DFT results

- Zn2SnO4 (P4122):Ti_Zn 12.5%, 3.1×10²¹ cm⁻³, ordered neutral dopants, site CN = 6 (O neighbors), undoped-host lattice (r2SCAN), w/o SOC: HSE06 on r2SCAN geometries (remark: not checked against measurements; the valence band edge is ill-defined) first moment of the minority-spin Ti d-derived conduction-band level, measured from the VBM 6.42 eV, onset of the minority-spin Ti d-derived conduction-band states above the VBM 5.85 eV, E_top of the minority-spin Ti d conduction-band level − E_VBM 7.31 eV, filling of the minority-spin CB level with Ti d character 0.0 %, on-site Ti contribution to the minority-channel Ti d state in the conduction band 59 %